Cs₂MgHF₃ in #71 was studied in r²SCAN, where its volume equals 18.6 Å³/atom.
Within r²SCAN, Na5RhO4 in C2/m is found to have a formation energy of -1.33 eV/atom.
Within r²SCAN, Ca₄PdAu₃ in #25 is found to have a resistivity times mean free path along worst axis of 29.0 ×10⁻¹⁶ Ω m².
Within r²SCAN+rVV10, Ba₂OS in #62 is found to have a field gradient Vzz (O) of -1.98 ×10²¹ V/m², a field gradient's asymmetry (O) of 0.93, a quadrupole coupling size (O) of 1.23 MHz, a highest NQR line (O) of 0.329 MHz, a field gradient Vzz (S) of -1.65 ×10²¹ V/m² and a field gradient's asymmetry (S) of 0.78.
Y₂CoRuSi₂ in #115 was studied in r²SCAN, where its field gradient Vzz (Y) equals -0.93 ×10²¹ V/m², its field gradient's asymmetry (Y) equals 0.23, its field gradient Vzz (Co) equals -2.61 ×10²¹ V/m², its field gradient's asymmetry (Co) equals 0.00, its quadrupole coupling size (Co) equals 26.5 MHz and its highest NQR line (Co) equals 5.67 MHz.
Sr2AuGe2Si in Fmmm was studied in r²SCAN, where its interband ε2 (3 eV) equals 12 and its interband ε2 (5 eV) equals 7.2.
Zr2Fe7 in C2/m was studied in r²SCAN, where its mean Bader charge (Zr) equals 1.45 e and its mean Bader charge (Fe) equals -0.42 e.
epsilon-silver vanadium oxide was studied in r²SCAN shifted to the HSE06 gap, where its refractive index at long wavelengths equals 2.49, its electronic permittivity equals 6.21, its refractive index at 589 nm equals 2.83, its birefringence at long wavelengths equals 0.104, its birefringence at 589 nm equals 0.294 and its onset of direct absorption at 1 per μm equals 2.11 eV.